Formula & Symmetry & Method & Mean Bader charge (Cs) [e] & Mean Bader charge (Ta) [e] & Mean Bader charge (P) [e] \\
\hline
TaCs₇P₄ & Pmn2₁ & r2SCAN+rVV10 & 0.69 & 1.56 & -1.59 \\